Computed values

* rhombohedral Sr₄IrO₆ (space group #167), As_O defect, 1 out of 24: DFT (r2SCAN) total spin magnetic moment of the cell 3 Bohr magnetons, maximum site-projected spin moment 0.534 Bohr magnetons